DFT results

When Cr7Fe [R-3m] is calculated with PBEsol, the lattice constant a is 7.937 Å and the lattice constant c is 9.737 Å.
We ran r2SCAN on ScInO3 [R-3] and found that its lattice constant a is 5.476 Å and its lattice constant c is 15.19 Å.
We ran r2SCAN on Sb incorporated on the Nb sublattice (Sb_Nb) (site 2 of 2) in Ca2Nb3O8 [C2/m] (1 in 6) and found that its lattice constant a is 11.44 Å, its lattice constant b is 6.463 Å, its lattice constant c is 5.215 Å, its mean distance from the doped site to its 6 nearest neighbours is 2.258 Å and its change in volume per atom is 4.201 %.
We ran PBEsol on Cu substituting for Li in LiEuH3 [Pm-3m] (1 in 7) and found that its lattice constant a is 3.653 Å, its mean distance from the doped site to its 6 nearest neighbours is 1.765 Å and its change in volume per atom is -0.020 %.